Computed values

## Ge₄SeS₃ in P-1, triclinic, interstitial Cr atom (Crᵢ), an ordered alloy
HSE06 results
remark: this charge state isn't settled
closest chromium–sulfur distance, charge state -1: 2.28 angstrom